* Sc4La3GaO12 (P-1, no. 2): r2SCAN average volume per atom 13.7 Å³ per atom
* Co2FeSi (Fm-3m): PBEsol average volume per atom 10.7 Å³ per atom
* CuGeBi (F-43m, no. 216): PET-OMat-S (machine-learned potential) average volume per atom 22.2 Å³ per atom
* LaYGaAl (F-43m, no. 216): HSE06 average volume per atom 25.1 Å³ per atom